crystal & space group & functional & frequency of the lowest Γ-point optical mode (negative values denote imaginary frequencies) [cm^-1] \\
\hline
Al2PBi & R-3m, no. 166 & DFT (r2SCAN) & 87.52 \\